DFT results

Compound  Space group  Case  Functional  Result
V3NbHf2N6  P3m1  -  MACE-MPA-0 (machine-learned potential)  bulk modulus 236 GPa
Ta2MnIn  P4/mmm  in the Hf2MnIn lattice  r2SCAN  elastic constant C44 24.89 GPa